Simulation summary

With r2SCAN+rVV10 on rev-vdW-DF2 geometries, we obtain for an ordered monolayer of the carboxylic acid C13H10O2 (R-COOH → RCOO* + ½ H2, R = biphenyl-4-yl) on uncoated RuAl(110) substrate (2-molecule cell, 3.99 molecules/nm²) (remark: this kind of calculation missed its lab check; r2SCAN+rVV10's magnetism here may be an artefact; such changes were mostly too negative) a Φ_coated − Φ_uncoated of -1.39 eV.
Calculations on an ordered monolayer of the carboxylic acid C8H8O2 (R-COOH → RCOO* + ½ H2, R = benzyl) on clean Au(111) (1-molecule cell, 3.43 molecules/nm²) with BEEF-vdW on rev-vdW-DF2 geometries (remark: this kind of calculation missed its lab check; such changes were mostly too negative; without the herringbone reconstruction) yield a Φ_coated − Φ_uncoated of -0.45 eV.
With BEEF-vdW on rev-vdW-DF2 geometries, we obtain for an ordered monolayer of the carboxylic acid C8H8O2 (R-COOH → RCOO* + H*, R = benzyl, H* on a surface anion) on pristine (110) surface of rutile TiO₂ (1-molecule cell, 2.61 molecules/nm²) (remark: this kind of calculation missed its lab check; sensitive to the slab's thickness; such changes were mostly too negative) a vacuum level shift ΔE_vac on coating, excluding band bending of -1.67 eV.
With optB88-vdW on rev-vdW-DF2 geometries, we obtain for an ordered monolayer of the thiol C6H6S (R-SH → RS* + ½ H2, R = phenyl) on clean Pd(111) (2-molecule cell, 3.81 molecules/nm²) (remark: this kind of calculation missed its lab check; r2SCAN+rVV10's magnetism here may be an artefact; such changes were mostly too negative; noisy by about 0.05 eV) a Φ_coated − Φ_uncoated of -1.60 eV.
With BEEF-vdW on rev-vdW-DF2 geometries, we obtain for an ordered monolayer of the thiol C11H24OS (R-SH → RS* + H*, R = 11-hydroxyundecyl, H* on a surface anion) on bare rutile SnO2(110) (4.66 molecules per nm², 2 per cell) (remark: this kind of calculation missed its lab check; sensitive to the slab's thickness; such changes were mostly too negative; may be far off, as the layer closes the slab's gap) a vacuum level shift ΔE_vac on coating, excluding band bending of -1.67 eV.
Calculations on an ordered monolayer of the phosphonic acid C6H7O3P (R-PO(OH)2 → RPO3H* + ½ H2, R = phenyl) on bare θ-TaN(0001), ending in Ta (4.48 molecules per nm², 2 per cell) with BEEF-vdW on rev-vdW-DF2 geometries (remark: this kind of calculation missed its lab check; such changes were mostly too negative; a packing with broken molecules is lower, so the layer may not last) yield a Φ_coated − Φ_uncoated of -3.17 eV.
Calculations on an ordered monolayer of the sulfonic acid C18H38O3S (R-SO3H → RSO3* + ½ H2, R = octadecyl) on clean Pt(111) (1-molecule cell, 5 molecules/nm²) with optB88-vdW on rev-vdW-DF2 geometries (remark: this kind of calculation missed its lab check; such changes were mostly too negative; noisy by about 0.05 eV; includes a rearrangement of the surface) yield a Φ_coated − Φ_uncoated of -2.36 eV.
Calculations on an ordered monolayer of the thiol C11H22S (R-SH → RS* + ½ H2, R = undec-10-enyl) on clean Ag(111) (2-molecule cell, 5.56 molecules/nm²) with r2SCAN+rVV10 on rev-vdW-DF2 geometries (remark: this kind of calculation missed its lab check; without the metal adatoms that real thiolates bind; such changes were mostly too negative) yield a Φ_coated − Φ_uncoated of -0.20 eV.
With BEEF-vdW on rev-vdW-DF2 geometries, we obtain for an ordered monolayer of the carboxylic acid C12H24O3 (R-COOH → RCOO* + ½ H2, R = 11-hydroxyundecyl) on clean Ni(111) (1-molecule cell, 3.85 molecules/nm²) (remark: this kind of calculation missed its lab check; such changes were mostly too negative) a Φ_coated − Φ_uncoated of -0.65 eV.
Calculations on an ordered monolayer of the thiol C7H8S (R-SH → RS* + ½ H2, R = benzyl) on clean Rh(111) (1-molecule cell, 3.22 molecules/nm²) with rev-vdW-DF2 (remark: this kind of calculation missed its lab check; such changes were mostly too negative) yield a Φ_coated − Φ_uncoated of -1.39 eV.
Calculations on an ordered monolayer of the phosphonic acid C12H27O3P (R-PO(OH)2 → RPO3* + H2, R = dodecyl) on bare Al(111) (4.84 molecules per nm², 1 per cell) with rev-vdW-DF2 (remark: this kind of calculation missed its lab check; such changes were mostly too negative; a thicker slab binds a little more weakly; the molecules pull a cation off the surface, and may etch it) yield a Φ_coated − Φ_uncoated of -1.80 eV.
Calculations on an ordered monolayer of the thiol C8H18S (R-SH → RS* + ½ H2, R = octyl) on bare Nb(110) (5.21 molecules per nm², 2 per cell) with BEEF-vdW on rev-vdW-DF2 geometries (remark: this kind of calculation missed its lab check; such changes were mostly too negative) yield a Φ_coated − Φ_uncoated of -2.22 eV.
Calculations on an ordered monolayer of the carboxylic acid C13H23F3O2 (R-COOH → RCOO* + ½ H2, R = 12,12,12-trifluorododecyl) on uncoated NiAl(110) substrate (1-molecule cell, 2.89 molecules/nm²) with BEEF-vdW on rev-vdW-DF2 geometries (remark: this kind of calculation missed its lab check; such changes were mostly too negative) yield a Φ_coated − Φ_uncoated of -1.02 eV.
Calculations on an ordered monolayer of the alcohol C4H10O (R-OH → RO* + H*, R = butyl, H* on a surface anion) on bare hexagonal La₂O₃(0001) (2-molecule cell, 4.99 molecules/nm²) with r2SCAN+rVV10 on rev-vdW-DF2 geometries (remark: this kind of calculation missed its lab check; such changes were mostly too negative; includes a rearrangement of the surface) yield a vacuum level shift ΔE_vac on coating, excluding band bending of -0.79 eV.
Calculations on an ordered monolayer of the thiol C10H5F17S (R-SH → RS* + ½ H2, R = 1H,1H,2H,2H-perfluorodecyl) on bare ZrN(100) (2.73 molecules per nm², 2 per cell) with r2SCAN+rVV10 on rev-vdW-DF2 geometries (remark: this kind of calculation missed its lab check; such changes were mostly too negative) yield a Φ_coated − Φ_uncoated of 1.14 eV.
With optB88-vdW on rev-vdW-DF2 geometries, we obtain for an ordered monolayer of the alcohol C18H38O (R-OH → RO* + H*, R = octadecyl, H* on a surface anion) on bare tetragonal SrTiO3(001), TiO2-ended (4.95 molecules per nm², 3 per cell) (remark: this kind of calculation missed its lab check; such changes were mostly too negative; protons moved, so the layer isn't quite the equation's product) a vacuum level shift ΔE_vac on coating, excluding band bending of -0.91 eV.
Calculations on an ordered monolayer of the thiol C8H18S (R-SH → RS* + ½ H2, R = octyl) on bare β-Mo2N(001) (5.54 molecules per nm², 1 per cell) with optB88-vdW on rev-vdW-DF2 geometries (remark: this kind of calculation missed its lab check; r2SCAN+rVV10's magnetism here may be an artefact; such changes were mostly too negative; noisy by about 0.05 eV) yield a Φ_coated − Φ_uncoated of -1.32 eV.
With rev-vdW-DF2, we obtain for an ordered monolayer of the thiol C7H8S (R-SH → RS* + H*, R = benzyl, H* on a surface anion) on uncoated AlN(101̄0) substrate (2-molecule cell, 4.32 molecules/nm²) (remark: this kind of calculation missed its lab check; such changes were mostly too negative) a vacuum level shift ΔE_vac on coating, excluding band bending of -0.33 eV.
With rev-vdW-DF2, we obtain for an ordered monolayer of the alkyne C8H6 (R-C≡CH → RCC* + ½ H2, R = phenyl) on bare Cu(100) (4.51 molecules per nm², 2 per cell) (remark: this kind of calculation missed its lab check; such changes were mostly too negative) a Φ_coated − Φ_uncoated of -1.59 eV.
With optB88-vdW on rev-vdW-DF2 geometries, we obtain for an ordered monolayer of the silanetriol C4H12O3Si (O-H* + R-Si(OH)3 → O-Si(OH)2R* + H2O, R = butyl) on 4H-SiC(0001), with one OH on each top Si atom (2-molecule cell, 4.88 molecules/nm²) (remark: this kind of calculation missed its lab check; on the hexagonally stacked one of this polytype's two terraces; such changes were mostly too negative; the silanes aren't cross-linked; the uncoated slab has two close forms, which differ in work function) a vacuum level shift ΔE_vac on coating, excluding band bending of -0.29 eV.
With BEEF-vdW on rev-vdW-DF2 geometries, we obtain for an ordered monolayer of the alkyne C14H26 (R-C≡CH → RCC* + ½ H2, R = dodecyl) on clean Ta(110) (2-molecule cell, 3.72 molecules/nm²) (remark: this kind of calculation missed its lab check; such changes were mostly too negative) a Φ_coated − Φ_uncoated of -0.93 eV.
With rev-vdW-DF2, we obtain for an ordered monolayer of the amine C8H19N (R-NH2 → RNH2*, R = octyl) on clean Ir(111) (2-molecule cell, 4.49 molecules/nm²) (remark: this kind of calculation missed its lab check; such changes were mostly too negative) a Φ_coated − Φ_uncoated of -3.40 eV.
Calculations on an ordered monolayer of the phosphonic acid C4H11O3P (R-PO(OH)2 → RPO3H* + ½ H2, R = butyl) on clean Ru(101̄0) (1-molecule cell, 4.36 molecules/nm²) with rev-vdW-DF2 (remark: this kind of calculation missed its lab check; such changes were mostly too negative) yield a Φ_coated − Φ_uncoated of -1.56 eV.
With BEEF-vdW on rev-vdW-DF2 geometries, we obtain for an ordered monolayer of the thiol C10H5F17S (R-SH → RS* + ½ H2, R = 1H,1H,2H,2H-perfluorodecyl) on clean Re(0001) (1-molecule cell, 3.81 molecules/nm²) (remark: this kind of calculation missed its lab check; such changes were mostly too negative) a Φ_coated − Φ_uncoated of -0.26 eV.
With rev-vdW-DF2, we obtain for an ordered monolayer of the carboxylic acid C5H10O2 (R-COOH → RCOO* + ½ H2, R = butyl) on uncoated TiC(100) substrate (1-molecule cell, 5.36 molecules/nm²) (remark: this kind of calculation missed its lab check; such changes were mostly too negative) a Φ_coated − Φ_uncoated of -0.37 eV.
Calculations on an ordered monolayer of the carboxylic acid C7HF5O2 (R-COOH → RCOO* + H*, R = pentafluorophenyl, H* on a surface anion) on pristine α-Al₂O₃(0001) (1-molecule cell, 2.56 molecules/nm²) with optB88-vdW on rev-vdW-DF2 geometries (remark: this kind of calculation missed its lab check; such changes were mostly too negative) yield a vacuum level shift ΔE_vac on coating, excluding band bending of 0.12 eV.
Calculations on an ordered monolayer of the carboxylic acid C13H26O2 (R-COOH → RCOO* + ½ H2, R = dodecyl) on bare WC(0001), ending in W (5.47 molecules per nm², 2 per cell) with r2SCAN+rVV10 on rev-vdW-DF2 geometries (remark: this kind of calculation missed its lab check; such changes were mostly too negative; a carboxylate has bent over, and binds through its carbon too) yield a Φ_coated − Φ_uncoated of -1.42 eV.
Calculations on an ordered monolayer of the sulfonic acid C18H38O3S (R-SO3H → RSO3* + H*, R = octadecyl, H* on a surface anion) on bare β-Ga₂O₃(010) (2-molecule cell, 2.91 molecules/nm²) with BEEF-vdW on rev-vdW-DF2 geometries (remark: this kind of calculation missed its lab check; such changes were mostly too negative) yield a vacuum level shift ΔE_vac on coating, excluding band bending of -0.40 eV.
Calculations on an ordered monolayer of the alcohol C18H38O (R-OH → RO* + H*, R = octadecyl, H* on a surface anion) on bare MgO(100) (4.55 molecules per nm², 2 per cell) with BEEF-vdW on rev-vdW-DF2 geometries (remark: this kind of calculation missed its lab check; such changes were mostly too negative; protons moved, so the layer isn't quite the equation's product) yield a vacuum level shift ΔE_vac on coating, excluding band bending of 0.08 eV.
With BEEF-vdW on rev-vdW-DF2 geometries, we obtain for an ordered monolayer of C6H6O (R-OH → RO* + H*, R = phenyl, H* on a surface anion) on pristine (110) surface of rutile GeO₂ (1-molecule cell, 2.8 molecules/nm²) (remark: this kind of calculation missed its lab check; sensitive to the slab's thickness; such changes were mostly too negative) a vacuum level shift ΔE_vac on coating, excluding band bending of -1.11 eV.
Calculations on an ordered monolayer of the alkene C8H8 (C-H* + R-CH=CH2 → C-CH2CH2R*, R = phenyl) on fully H-terminated diamond (111), i.e. one H atop each top-layer C (2-molecule cell, 5.21 molecules/nm²) with optB88-vdW on rev-vdW-DF2 geometries (remark: this kind of calculation missed its lab check; such changes were mostly too negative) yield a vacuum level shift ΔE_vac on coating, excluding band bending of -0.29 eV.
With rev-vdW-DF2, we obtain for an ordered monolayer of C6H6O (R-OH → RO* + ½ H2, R = phenyl) on clean Mo(110) (1-molecule cell, 3.58 molecules/nm²) (remark: this kind of calculation missed its lab check; such changes were mostly too negative; a ring has leant over, and binds through its carbons) a Φ_coated − Φ_uncoated of -1.21 eV.